We ran DFT-r2SCAN on the complex formed by an interstitial H atom and an interstitial H atom in baddeleyite-type hafnium oxide (charge 0, C1 symmetry, atom: one of the defect's two H, with 1 H and 1 Hf as neighbours) and found that its bond angle H-H-Hf is 75 degrees.